Calculated properties

Formula  Symmetry  Case  Method  Remark  Result
W<sub>3</sub>MoO<sub>12</sub>  Pmm2  substitutional vanadium on the W site (site 1 of 2), sublattice concentration 1/6  PBE  -  unit-cell edge length a 5.317 Å; lattice constant b 10.62 Å; lattice constant c 4.065 Å; average distance from the dopant site to its 5 nearest neighbors 1.833 Å; relative change in mean atomic volume -0.255 %
SnSiGeO<sub>6</sub>  P1  neutral O monovacancy (site 5 of 6), 27-atom simulation cell, with respect to the elemental phases  PBE+D3(BJ)  doubtful: it includes the strain energy of another functional's geometry  E<sub>f</sub> 3.7 eV
Rb<sub>2</sub>Pd<sub>3</sub>Se<sub>4</sub> (010)  Fddd  5.5 Å thick  PBEsol  -  work function Φ 3.6 eV
CdSb<sub>4</sub> (001)  P2<sub>1</sub>/c  13.6 Å thick  LDA  doubtful: it includes the strain energy of another functional's geometry  surface energy σ 0.4 J/m²
In<sub>2</sub>Al<sub>2</sub>P<sub>3</sub>As  Cm  -  PW91  -  m<sub>e</sub>* 0.10 m_0
fluorite-type cobalt disilicide (111)  Fm-3m  12.3 Å thick  RPBE  doubtful: it includes the strain energy of another functional's geometry  surface energy σ 1.3 J/m²
TaWMo<sub>2</sub>P<sub>4</sub>  Amm2  substitutional S on the P site (next to 3 Mo, 1 Ta and 2 W), with 25% sulfur  r2SCAN  -  unit-cell edge length a 3.251 Å; lattice constant b 6.428 Å; lattice constant c 11.31 Å; average distance from the dopant site to its 6 nearest neighbors 2.474 Å; relative change in mean atomic volume -0.072 %
L12 MnNi3  Pm-3m  (111) surface, 8.1 Å film  LDA  -  electronic DOS in a window of about ±0.2 eV centered on the Fermi energy 1.530 states/eV per atom; spin polarization near the Fermi level -0.56 %; largest atomic spin magnetic moment 3.238 μB